r²SCAN run on CuTaN2 (I41/amd) finished: energy of formation = -0.6 eV per atom
MS-B86bl run on Co3Si (No. 194), -1.2% uniaxial deformation along [0001] finished: density of states within about 0.2 eV of the Fermi level = 0.803 states/eV per atom, energy relative to the unstrained cell = 2.221 meV/atom, uniaxial stress, positive in tension = -5.783 GPa
GGA-PBEsol run on In3AlSbPAs2 (Cm) finished: shear modulus (Hill average) = 27.66 GPa, Young's modulus (Hill average) = 71.37 GPa, Poisson's ratio (Hill average) = 0.290, Vickers hardness (empirical estimate) = 4.176 GPa, longitudinal speed of sound in a polycrystal = 4.287 km/s, transverse speed of sound in a polycrystal = 2.331 km/s
GGA-PBEsol run on BeHgSe3Zn (No. 44) finished: hole mass (harmonic mean over directions) = 0.181 m_e, shear modulus (Hill average) = 26.55 GPa, Young's modulus (Hill average) = 69.97 GPa, Poisson's ratio (Hill average) = 0.318, longitudinal speed of sound in a polycrystal = 3.956 km/s
HSE run on Z phase (CrNTa) finished: elastic constant C33 = 556.4 GPa, elastic constant C44 = 157.2 GPa, Poisson's ratio (Hill average) = 0.238, longitudinal speed of sound in a polycrystal = 6.998 km/s, transverse speed of sound in a polycrystal = 4.101 km/s, elastic Debye temperature = 610.8 K
PET-MAD-S 1.6 (machine-learned potential) run on distrontium cuprate (Sr2CuO3) (No. 71), -2% uniaxial deformation along [001] (remark: without LO-TO splitting) finished: top optical phonon = 512 cm⁻¹
AM05 run on Ag2Ti (No. 63) (remark: not the ground state) finished: net moment = 0.2 μB per atom
r2SCAN+rVV10 run on Co2MoTaW2 (No. 42), at the lattice parameters of TaNb2MoCo2 finished: density of states within about 0.2 eV of the Fermi level = 0.845 states/eV per atom
MACE-MPA-0 (machine-learned potential) run on CuHfRuSi2 (No. 119) finished: elastic constant C44 = 71.60 GPa, Poisson's ratio (Hill average) = 0.338, longitudinal speed of sound in a polycrystal = 5.523 km/s, transverse speed of sound in a polycrystal = 2.735 km/s, elastic Debye temperature = 372.6 K
GGA-PBEsol run on copper germanide (Cu3Ge) (No. 139) (remark: doubtful: two programs disagree under PBEsol) finished: resistivity times mean free path, ρλ (along c) = 12.52 10⁻¹⁶ Ω m²
GGA-PBEsol run on Br3Mg3P (No. 6) finished: calculated smallest direct gap = 1.883 eV
r²SCAN run on FeIrRhGe (F-43m) finished: density of states within about 0.2 eV of the Fermi level = 1.179 states/eV per atom, mean Fermi velocity = 2.249 10⁵ m/s, spin polarisation near the Fermi level = -54.44 %, largest spin moment on one atom = 3.250 μB
r²SCAN run on TaRu2Si (P4/mmm) finished: volume = 14 Å³ per atom
GGA-PBEsol run on Cr4TaTi (No. 216) finished: Poisson's ratio (Hill average) = 0.332, longitudinal speed of sound in a polycrystal = 6.262 km/s, transverse speed of sound in a polycrystal = 3.141 km/s, elastic Debye temperature = 443.8 K
OFR2 run on AgRu7 (No. 123) finished: energy of formation = 0.2 eV per atom
OFR2 run on GeMg4Pd2Sn (No. 187) finished: volume = 18 Å³ per atom